Formula & Space group & Functional & G [GPa] & Young's modulus [GPa] & Poisson's ratio & Density [g/cm³] & K [GPa] & Universal anisotropy index A^U \\
\hline
SrBeF4 (strontium fluoroberyllate) & P2_1/c, no. 14 & r²SCAN & 27.0 & 70.4 & 0.30 & 3.88 & 56.1 & 1.3 \\
ZrPtAl & P-62c, no. 190 & r²SCAN & 54.4 & 147 & 0.35 & 9.78 & 166 & 4.3 \\
Y4RuPd3 & P4/mmm, no. 123 & r²SCAN & 39.4 & 105 & 0.33 & 7.71 & 102 & 0.17 \\
Y2MgAu4In & P4/mmm, no. 123 & r²SCAN & 21.1 & 59.0 & 0.40 & 11 & 96.2 & 0.09 \\
V2Co3Pt3 & Pmmm & r²SCAN & 122 & 304 & 0.25 & 13.7 & 200 & 0.69 \\
AgCu2SbS4 & I-42m, no. 121 & r²SCAN & 21.8 & 59.3 & 0.36 & 4.83 & 69.2 & 0.86 \\
Ca2PtH4 & Pmmn, no. 59 & r²SCAN & 33.1 & 81.2 & 0.23 & 4.90 & 49.1 & 0.38 \\
Rh3Zn2Sn & P-3m1, no. 164 & r²SCAN & 81.7 & 215 & 0.31 & 10.7 & 191 & 0.26 \\
MoNiAs & P-62m, no. 189 & r²SCAN & 82.0 & 219 & 0.34 & 9.51 & 223 & 0.04 \\
InGeTaS5 & P-1 & r²SCAN & 12.7 & 30.8 & 0.21 & 4.45 & 13.6 & 5.2 \\
InIrSe3 & R-3, no. 148 & r2SCAN+rVV10 & 25.0 & 65.2 & 0.30 & 7.40 & 50.2 & 1.1 \\
Ba2AlSi & Amm2, no. 38 & r²SCAN & 18.6 & 45.9 & 0.23 & 3.94 & 28.1 & 0.90 \\
Ba8Sb5S & I-4, no. 82 & r2SCAN+rVV10 & 15.8 & 40.2 & 0.28 & 5.25 & 29.9 & 0.65 \\
ScHfRu & Amm2, no. 38 & r²SCAN & 68.2 & 172 & 0.26 & 9.57 & 121 & 0.12 \\
TiTaSi2Sb2 & P4mm & r²SCAN & 103 & 246 & 0.19 & 8.12 & 131 & 0.16 \\
HfZr2Ir2PdAl3 & Amm2, no. 38 & r²SCAN & 61.9 & 166 & 0.34 & 9.95 & 168 & 2.6 \\
Sr2LaGaSe5 & Cmc2_1, no. 36 & r2SCAN+rVV10 & 20.7 & 53.3 & 0.29 & 5.14 & 41.2 & 1.4 \\
BaSc2Sb2O & P4/mmm & r2SCAN+rVV10 & 40.0 & 98.1 & 0.23 & 5.44 & 54.9 & 0.79 \\
SrZnOSe & Pnma & r²SCAN & 29.2 & 75.6 & 0.30 & 4.90 & 61.4 & 0.97 \\
EuAl3(BO3)4 (europium aluminum borate) & C2, no. 5 & r²SCAN & 65.2 & 176 & 0.35 & 4.27 & 187 & 3.4 \\
Y4GeAs2S & P2/m, no. 10 & r²SCAN & 53.5 & 131 & 0.23 & 5.25 & 79.5 & 0.51 \\
GdCu2O4 & C2/c, no. 15 & r²SCAN & 66.2 & 176 & 0.33 & 7.43 & 167 & 1.0 \\
SrCoSeO6 & C2, no. 5 & r2SCAN+U & 58.7 & 151 & 0.29 & 4.82 & 114 & 1.2 \\
MgOs3B4 & Cmcm, no. 63 & r²SCAN & 165 & 417 & 0.26 & 12.6 & 290 & 0.23 \\